DFT results

a freestanding HfO2 membrane with (001) faces and 2 cation layers, derived from the monoclinic P21/c polymorph (relaxed in-plane lattice parameters, as-cut surface areas, clean surfaces) was studied in r2SCAN+rVV10 (remark: this method missed its lab check; the film left that phase as it relaxed, and what it became depends on the search), where its change from the bulk in the spacing between cation layers 1 and 2 (counted from the surface, mean of both faces) equals -7.8 %.
the reaction Ru(PhEt)(chd)(g) → Ru(s) + PhEt(g) + C6H6(g) + H2(g) (PhEt: ethylbenzene, chd: 1,3-cyclohexadiene) was studied in ωB97M-V with measured sublimation enthalpies (remark: this method missed its lab check), where its reaction enthalpy at 298 K equals -1.36 eV.